DFT results

With hybrid DFT (HSE06), we obtain for rocksalt SrPo an optical dielectric constant of 6.14, a refr. index of 2.48, a birefringence Δn of 0.000, an electronic zero-frequency reflectivity R(0) of 0.180 and a clamped-ion polarisability of 11.9 Å³ per formula unit.
With hybrid DFT (HSE06), we obtain for La3MnAlS7 [P63] an optical dielectric constant of 6.09, a refr. index of 2.47, a birefringence Δn of 0.004, an electronic zero-frequency reflectivity R(0) of 0.179 and a clamped-ion polarisability of 41.5 Å³ per formula unit.
Calculations on Y4O(NO3)(OH)9 [P21] with DFT (r2SCAN) yield an optical dielectric constant of 2.92, an ionic permittivity of 5.46, a refr. index of 1.71, a birefringence Δn of 0.054, an electronic zero-frequency reflectivity R(0) of 0.069 and a clamped-ion polarisability of 25.4 Å³ per formula unit.
With r²SCAN and r²SCAN+rVV10, we obtain for SnBr2 [Pnma] an optical dielectric constant of 5.42, an ionic permittivity of 26.0, a refr. index of 2.33, a birefringence Δn of 0.219, an electronic zero-frequency reflectivity R(0) of 0.159 and a clamped-ion polarisability of 13.3 Å³ per formula unit.
With hybrid DFT (HSE06), we obtain for CsMoO3(IO3) [Pna21] an optical dielectric constant of 3.57, a refr. index of 1.89, a birefringence Δn of 0.068, an electronic zero-frequency reflectivity R(0) of 0.095 and a clamped-ion polarisability of 17.1 Å³ per formula unit.
With hybrid DFT (HSE06), we obtain for Sr2TaN3 [Cmc21] an optical dielectric constant of 4.63, a refr. index of 2.15, a birefringence Δn of 0.027, an electronic zero-frequency reflectivity R(0) of 0.134 and a clamped-ion polarisability of 14.8 Å³ per formula unit.
Calculations on Bi4Sb2S9 [C2/c] with hybrid DFT (HSE06) yield an optical dielectric constant of 9.40, a refr. index of 3.07, a birefringence Δn of 0.210, an electronic zero-frequency reflectivity R(0) of 0.258 and a clamped-ion polarisability of 73.1 Å³ per formula unit.
Calculations on SrInF5 [C2/c] with DFT (r2SCAN) yield an optical dielectric constant of 2.02, an ionic permittivity of 4.29, a refr. index of 1.42, a birefringence Δn of 0.009, an electronic zero-frequency reflectivity R(0) of 0.030 and a clamped-ion polarisability of 7.55 Å³ per formula unit.